First-principles data

At the harmonic transition-state theory on rev-vdW-DF2 level, the reaction Ir(CH2CHCHCH2)(Cp)* → Ir(CH2CHCHCH2)* + (Cp)* on Ir(111) precovered with 1.9 (Cp) per nm² (slab area 1.61 × 10⁻¹⁴ cm² per cell) (remark: this method missed its lab check on clean surfaces' barriers; the layer has a lower arrangement that the search missed; DFT didn't follow the whole path; may be too fast, as any rise to the separated fragments isn't counted) shows a log10 of the forward rate constant in s⁻¹ (200 °C) of 2.5, a log10 of the forward rate constant in s⁻¹ (300 °C) of 4.4 and a log10 of the forward rate constant in s⁻¹ (400 °C) of 5.7.